Simulation summary

BaMnF6 in R-3 by r2SCAN+U → electron effective mass 4.90 m_e
Sr3Pt7Al2 in R-3m by r2SCAN meta-GGA → reflectance at a wavelength of 450 nm 57 %, reflectance at a wavelength of 550 nm 60 %, reflectance at a wavelength of 633 nm 57 %, reflectance at a wavelength of 650 nm 58 %